compound & symmetry & case & functional & remark & result \\
\hline
IrPtNi$_{2}$Al$_{4}$ & I4mm & +3% strain applied along the [110] axis & TM & - & DOS within ~0.2 eV of E$_{F}$ 0.477 states/eV per atom \\
Nb$_{5}$Se$_{4}$ & I4/m & shear strain of +1.5% between the [001] and [100] directions & rev-vdW-DF2 & - & DOS within ~0.2 eV of E$_{F}$ 0.570 states/eV per atom \\
MnCo$_{4}$Al$_{5}$ & P4/mmm & - & PBEsol & - & DOS within ~0.2 eV of E$_{F}$ 0.470 states/eV per atom; spin polarisation of the electronic states near the Fermi level -17.74 %; maximum local spin moment 1.922 μ_B \\
Ti$_{3}$RuRh$_{2}$ & P4/mmm & - & TPSS & - & DOS within ~0.2 eV of E$_{F}$ 1.033 states/eV per atom \\
MnFe$_{3}$Te$_{4}$ & P-42m & - & LDA & - & DOS within ~0.2 eV of E$_{F}$ 1.196 states/eV per atom; spin polarisation of the electronic states near the Fermi level -30.54 %; maximum local spin moment 2.038 μ_B; MAE per atom (> 0 for easy axis) 0.065 meV per atom; magneto-crystalline anisotropy energy (MAE) per volume (positive values favour an easy axis) 0.500 MJ/m³; orbital moment of the most magnetic element 0.067 μ_B \\
CdHfPd$_{2}$ & Fm-3m & - & PBEsol & - & DOS within ~0.2 eV of E$_{F}$ 0.553 states/eV per atom; mean Fermi velocity ⟨v$_{F}$⟩ 5.753 10⁵ m/s; shear modulus (VRH average) 40.08 GPa; isotropic Young's modulus in the Voigt–Reuss–Hill (VRH) scheme 111.1 GPa; elastic stiffness coefficient c$_{11}$ 182.4 GPa; elastic stiffness coefficient c$_{12}$ 151.8 GPa \\
Np$_{2}$Rh$_{2}$Sn & P4/mbm & - & optPBE-vdW & doubtful: the run may have ended in a false, metastable or unconverged electronic or spin state & DOS within ~0.2 eV of E$_{F}$ 2.744 states/eV per atom; spin polarisation of the electronic states near the Fermi level 78.63 % \\
PdNiPtSi$_{2}$ & Pmc2$_{1}$ & +1.2% equibiaxial strain in (100) & rMS-RPBEl & - & DOS within ~0.2 eV of E$_{F}$ 0.161 states/eV per atom \\